DFT results

The (010) facet of orthorhombic SrPb (space group Cmcm) (12.2 Å thick) was studied in PBE, where its work function equals 2.28 eV.
Experiment gives WN (phase not stated) a work function of 5 eV. The (101̄0) facet of hexagonal tungsten mononitride (WN) (space group P6₃/mmc) (4.9 Å thick) was studied in PBE, where its work function equals 4.81 eV.
Sc substituting for Sn in CdSnSb2 (space group R3m) (1 in 7) was studied in r²SCAN, where its DOS within ~0.4 eV of EF equals 0.219 states/eV per atom.
The (100) facet of orthorhombic WMo (space group Cmmm) (7.9 Å thick) was studied in PBEsol, where its DOS within ~0.2 eV of EF equals 1.300 states/eV per atom.
Cl substituting for Se (site 3 of 4) in InGa3Se4 (space group P3m1) (1 in 16) was studied in PBE+rVV10L (remark: doubtful: the moment doesn't fit the electron count, so bands are partly filled on this k-mesh), where its total spin moment per cell equals 0.556 Bohr magnetons and its maximum local spin moment equals 0.044 Bohr magnetons.
The (112̄0) facet of trigonal SrBiSbO₆ (space group P312) (8.2 Å thick) was studied in PBEsol, where its surface energy equals 1.14 J m-2.
Neutral Zn on the Te site in cubic zinc telluride (ZnTe) (space group F4̄3m) (calculated in a cell of 32 atoms) was studied in PBE, where its mean outward relaxation of the nearest neighbours around the defect equals -0.062 Å and its largest displacement of a host atom equals 0.062 Å.
A neutral Ba vacancy in C15 Laves phase BaPd₂ (24-atom simulation cell, Ba-rich chemical potentials) was studied in MACE-MPA-0 (machine-learned potential), where its energy of formation equals 1.50 eV.
Within EAM (force field), monoclinic Co₂Pt₃Ni (space group C2/m) is found to have a bulk modulus K of 226 GPa.
hexagonal CoCu (space group P6̄m2) was studied in MACE-MPA-0 (machine-learned potential), where its bulk modulus K equals 162 GPa.
Within PBE, rhombohedral CuAg₃SO (space group R3m) is found to have an electron effective mass of 0.49 m_0.
The (11-20) surface of TaPbSe2 (space group P-6m2) (5.2 Å film) was studied in PBEsol, where its work function equals 4.46 eV.